PBE0-D3(BJ)//ωB97X-D3(BJ) gives the gas-phase dissociative electron attachment e⁻ + BCl(NEtMe) → BCl⁻ + NEtMe (remark: not checked against measurements) a thermochemical threshold energy at 0 K of 3.74 eV. PBEsol on r²SCAN+rVV10 geometries gives rutile TiO2 with 2 Al_Ti and 1 V_O per 8-f.u. cell (epitaxial (110) film at a biaxial strain of +1%, most stable of the arrangements tested, Cm phase, in the ideal rutile frame with a ≤ b) (remark: this method missed its lab check) an optical permittivity along a of 5.64, an optical permittivity along b of 5.64 and an optical permittivity along c of 6.57. RPBE on r²SCAN geometries gives interstitial F at the intrinsic stacking fault on (111) in Pt (space group Fm-3m) (remark: not checked against measurements) a segregation energy (on the lowest site in the fault, negative if bound) of -0.948 eV. optB88-vdW//r²SCAN+rVV10 gives the reaction O-[C4H12NSi]* + Hf(MeCp)2Me2 → O-Hf(MeCp)2Me* + [C4H12NSi]Me (Hf(MeCp)2Me2 = dimethylbis(methylcyclopentadienyl)hafnium) at a full inhibitor layer of bis(dimethylamino)dimethylsilane (bound by SiMe2(NMe2)2 + H* → SiC4H12N* + C2H7N; 1.7 per nm²) on amorphous HfO2 with 6.7×10¹⁴ OH/cm² (in-plane cell area 1.19 nm²) (remark: not checked against measurements; crowded by its periodic images; from a constrained structure, not a true saddle; one patch of a glass that a learned potential made; other bonds change too) an activation barrier (from the adsorbed state) of 3.79 eV.